PBE0 run on skutterudite iridium triantimonide, single point on the r2SCAN geometry finished: theoretical Eg = 1.2 eV
hybrid DFT (HSE06) run on double perovskite TaYbBa2O6 finished: theoretical Eg = 4.9 eV